DFT results

SevenNet-l3i5 (machine-learned potential) predicts that Pb2SiGe3 (space group Imm2) has a ΔE_f of 0.19 eV per atom.